{"formula": "NbNi2Ir", "sg": "P4/mmm", "xc": "r²SCAN", "formation energy from the elements [eV atom⁻¹]": -0.4}